Simulation summary

gas-phase dissociation AlHEt2⁻ → AlEt2 + H⁻ by ωB97M-V//ωB97X-D3(BJ) (remark: not checked against measurements; the ion is at best metastable) => energy of dissociation at 0 K 2.90 eV
gaseous Co(MeCp)(CO)2, name: dicarbonyl(methylcyclopentadienyl)cobalt by binary-encounter-Bethe (BEB) theory on Hartree-Fock orbitals with an ωB97M-V threshold (remark: not checked against measurements; its ionization threshold is unsure; Hartree-Fock's electronic state may differ from DFT's) => total electron ionization cross section at 50 eV 18.0 Å², total electron ionization cross section at 70 eV 20.0 Å², total electron ionization cross section at 100 eV 20.3 Å², total electron ionization cross section at 200 eV 17.3 Å², total electron ionization cross section at 500 eV 10.8 Å², total electron ionization cross section at 1000 eV 6.74 Å²
breaking of the Ge-Si bond in a cluster model of SiGe, Ge(SiH₃)F₂-SiH₃, on reaction with OH⁻ in the aqueous phase, 3 extra explicit H2O, [etchant] = 1 M, associative pathway by ωB97M-V/C-PCM//B3LYP-D4 (remark: this method missed its lab check; ωB97M-V's barriers for Ge and SiGe are far above those from measured etch rates) => ΔG‡ at 25 °C (maximum rise in G from the reactants or any prior minimum) 117.9 kJ/mol, log10 of the Eyring rate constant per bond (s⁻¹) at 25 °C and 1 M etchant -7.9
gas-phase reaction Ru(EtCp)Et(CO)2 → Ru(EtCp)Et(CO) + CO by PBE0-D3(BJ) => interatomic distance from ruthenium to the carbon atom of the leaving ligand in the reactant 1.852 angstrom, overall Wiberg-Mayer bond order between the leaving ligand and the rest of the complex 1.09, k_rel (relaxed force constant) of the bond undergoing dissociation 350 N/m, atoms-in-molecules (AIM) charge on the leaving ligand in the reactant -0.19 e, electronic dissociation energy to unrelaxed fragments 271 kJ/mol
wurtzite ZnO doped with Y (8.33% of cation sites), charge-compensated by cation vacancies (4.17% of cation sites), fully relaxed Zn₄₂Y₄O₄₈ supercell, one special quasi-random structure by r2SCAN+rVV10 => theoretical density 5.655 g/cm³
pristine p(2×2)-reconstructed Si(100) with buckled dimers, surface Si atom (bonded to 3 Si, and to C of the adsorbate; 0.5 Å below the adsorbate-free surface's top heavy atom) beside intact adsorbed Cr(CO)6, θ = 0.85 nm⁻² by r2SCAN on r2SCAN+rVV10 geometries => ground-state Bader charge of Si 0.44 e, final-state Bader charge of Si, including the core-hole charge -0.86 e
gas-phase dissociative ionization e⁻ + InMe(NCO) → In(NCO)⁺ + CH3 + 2 e⁻ by r2SCAN-D4//ωB97X-D3(BJ) (remark: not checked against measurements) => thermodynamic threshold (T = 0 K) 9.98 eV
gas-phase reaction Ga(NiPr2)3 → Ga(NiPr2)2 + NiPr2 by a collision-limit estimate on r2SCAN-D4//PBE0-D3(BJ) (remark: not checked against measurements) => upper limit of log10 k∞ (k∞ in s⁻¹) at 200 °C -5.6, upper limit of log10 k∞ (k∞ in s⁻¹) at 300 °C -0.9, upper limit of log10 k∞ (k∞ in s⁻¹) at 400 °C 2.5
third transition state in the aqueous cleavage of the In-O bond of [In(OH)3-OSi(OH)3]⁻ (a cluster model of a silicate of In) by H2O2 (keeping its O-O bond), 3 further explicit waters, etchant at 1 mol/L, a path on which the metal first binds the new group; at this point: In-O breaks by ωB97M-V/SMD//B3LYP-D4 => Wiberg bond index (WBI) for the In-O bond to the departing group 0.07, IAO charge on the central In atom 1.57 e, IAO charge on the leaving O -0.92 e
decomposition of surface-bound SiBr₃N(CH₃)₂ to surface-bound N(CH₃)₂ and SiBr₃ on silicon-terminated TaSi₂(10-12) by r2SCAN+rVV10//rev-vdW-DF2 (remark: the same calculation in rev-vdW-DF2 missed its lab check) => barrier height from the adsorbed reactant to the transition state 1.18 eV, TS energy vs. gas-phase reactant 0.36 eV
GaN, Cu dopant on a Ga site, lowest-energy structure taken separately for each charge by hybrid DFT (HSE06) (remark: a doubtful electronic state; not checked against measurements) => ΔE^f (q = 0, hydrostatic, ΔV/V0 = -1.5%) 4 meV, ΔE^f (q = 0, hydrostatic, ΔV/V0 = +1.5%) -6 meV, ΔE_form (-2% biaxial strain, (001) plane, q = 0) -138 meV, ΔE_form (+2% biaxial strain, (001) plane, q = 0) -77 meV, strain-induced shift in formation energy for the lowest-energy defect orientation, uniaxial stress along [100], -1% strain, q = 0 -25 meV, strain-induced shift in formation energy for the lowest-energy defect orientation, uniaxial stress along [100], +1% strain, q = 0 -50 meV
m-HfO₂ (-111) slab in vacuum (P21/c, 6 cation layers), Hf-site Nd doping in the outermost metal layer, 2 Nd and 1 vacant O site per 44 Å² of film, uncapped by LDA on r2SCAN+rVV10 geometries (remark: not checked against measurements) => solution energy (taking up hexagonal Nd2O3 and giving off monoclinic HfO2) -0.565 eV per Nd, dopant-induced shift in the vacuum-level step ΔE_vac (dopant side minus far side) -1.38 eV